Calculated properties

crystal & case & method & product-state bond length of the newly formed Ge–N bond [Å] \\
\hline
Ge(100)-(2×1), with one H on each dimer atom & reaction Ge-H* + Ti(NMe2)4 → Ge-NMe2* + TiH(NMe2)3 (ligand's swap with surface hydrogen), 1.28 nm² cell & r²SCAN+rVV10 & 1.86 \\